Computed values

thermal ALD recipe for Ru on Ru(101̄5) (Ru(acac)3 dose, purge, H₂O dose, purge), doses: 10 Pa for 2 s then 100 Pa for 10 s, with 5 s purges, acac: acetylacetonate
functional: a mean-field microkinetic model on RPBE//rev-vdW-DF2 (worse than guessing on published processes)
remark: this model missed its lab check; every site acts as a step edge in the model; the precursor already loosens a ligand as it lands; the model has no sink for the precursor's carbon, so any that stays limits growth; self-limited growth
net Ru deposition per ALD cycle at 200 °C: 0.49 atoms/nm²
net Ru deposition per ALD cycle at 300 °C: 0.50 atoms/nm²
net Ru deposition per ALD cycle at 400 °C: 1.1 atoms/nm²